* Ta(CH3)3Cl2 + SiH3N(CH3)2 → Ta(N(CH3)2)(CH3)2Cl2 + SiH3CH3 (ligand exchange, gas phase): ωB97X-D3(BJ) Ta-N distance (new bond in the first product) 1.92 Å, Ta-N Mayer bond order (new bond in the first product) 1.28, Hirshfeld charge on the Ta in the first product 0.65 e, Si-C distance (new bond in the second product) 1.87 Å, Si-C Mayer bond order (new bond in the second product) 1.10, Hirshfeld charge on the Si in the second product 0.31 e
* the transition state of the gas-phase protolysis Ta(N(CH3)2)5 + CH3CH(CH3)OH → Ta(CH3CH(CH3)O)(N(CH3)2)4 + HN(CH3)2, singlet path: ωB97X-D3(BJ) Ta-N distance (breaking bond) 2.23 Å, Ta-N Mayer bond order (breaking bond) 0.63, H-O distance (breaking bond) 1.09 Å, H-O Mayer bond order (breaking bond) 0.61, Ta-O distance (forming bond) 2.27 Å, Ta-O Mayer bond order (forming bond) 0.46
* gas-phase protolysis Ta(N(CH3)2)5 + N2H4 → Ta(N(CH3)2)4(NH2NH) + HN(CH3)2: ωB97X-D3(BJ) Ta-N distance (new bond in the first product) 2.08 Å, Ta-N Mayer bond order (new bond in the first product) 1.37, Hirshfeld charge on the Ta in the first product 0.69 e, H-N distance (new bond in the second product) 1.01 Å, H-N Mayer bond order (new bond in the second product) 0.98
* product complex formed when Ta(N(CH3)2)5 is silylated by Si2H6 in the gas phase to Ta(N(CH3)2)4(SiH3) and SiH3N(CH3)2, multiplicity: singlet: ωB97X-D3(BJ) Ta-N distance (bond that the reaction breaks) 4.39 Å, Ta-N Mayer bond order (bond that the reaction breaks) 0.00, Si-Si distance (bond that the reaction breaks) 3.84 Å, Si-Si Mayer bond order (bond that the reaction breaks) 0.00, Ta-Si distance (bond that the reaction forms) 2.63 Å, Ta-Si Mayer bond order (bond that the reaction forms) 0.97